Simulation summary

We ran N12-SX on MgSeO4 (I-4) and found that its computed band gap is 6.3 eV.